{"formula": "alpha-trisilicon tetranitride", "case": "+2.4% [11-20] uniaxial strain", "xc": "GFN1-xTB (tight binding)", "remark": "doubtful", "direction-averaged hole mass m_h (harmonic mean) [m_e]": 2.325}
{"formula": "BaPbHf2O6", "sg": "P4/mmm", "xc": "PBEsol", "remark": "doubtful", "direction-averaged hole mass m_h (harmonic mean) [m_e]": 1.520}
{"formula": "10H-carborundum", "sg": "P3m1", "case": "[1-100] axis strained by +3.6%, remaining dimensions unchanged", "experiment": "unstrained SiC (4H, P63mc): hole mass = 1 m_e (300 K)", "xc": "PBE", "direction-averaged hole mass m_h (harmonic mean) [m_e]": 0.663, "E_strained − E_unstrained [meV/atom]": 19.48, "σ_uniaxial (tensile > 0) [GPa]": 16.17}
{"formula": "aluminium niobate", "sg": "Imm2", "xc": "PBEsol", "remark": "doubtful", "direction-averaged hole mass m_h (harmonic mean) [m_e]": 1.587}
{"formula": "Ca2PH", "sg": "P3m1", "xc": "PBE", "remark": "doubtful", "direction-averaged hole mass m_h (harmonic mean) [m_e]": 1.721}
{"formula": "HfSiC2", "sg": "R3m", "case": "[1-100] axis strained by +1.5%, remaining dimensions unchanged", "xc": "PBEsol", "direction-averaged hole mass m_h (harmonic mean) [m_e]": 1.076}
{"formula": "ordered In0.5Al1.5O3", "sg": "R3", "case": "biaxially strained by -1.5% in the (10-10) plane", "xc": "PBE", "remark": "doubtful", "direction-averaged hole mass m_h (harmonic mean) [m_e]": 1.984}
{"formula": "rock-salt zinc(II) oxide", "experiment": "ZnO (wurtzite, P63mc): hole mass = 0.59 m_e", "xc": "LDA", "remark": "doubtful", "direction-averaged hole mass m_h (harmonic mean) [m_e]": 0.732}
{"formula": "zirconium orthogermanate", "sg": "R-3m", "xc": "r2SCAN", "remark": "doubtful", "direction-averaged hole mass m_h (harmonic mean) [m_e]": 2.533}
{"formula": "ZrSi3C4", "sg": "P3m1", "xc": "r2SCAN", "direction-averaged hole mass m_h (harmonic mean) [m_e]": 2.073}
{"formula": "ordered GaSe0.75S0.25", "sg": "Pm", "xc": "PBE+D3(BJ)", "direction-averaged hole mass m_h (harmonic mean) [m_e]": 0.256, "polycrystalline shear modulus in the Voigt-Reuss-Hill approximation [GPa]": 19.59, "E_VRH [GPa]": 48.80, "polycrystalline Poisson's ratio ν (Hill average)": 0.245}
{"formula": "ordered Hf0.5Zr0.5O2", "sg": "Pmn2_1", "case": "external pressure of 20 GPa", "xc": "SCAN", "direction-averaged hole mass m_h (harmonic mean) [m_e]": 2.292}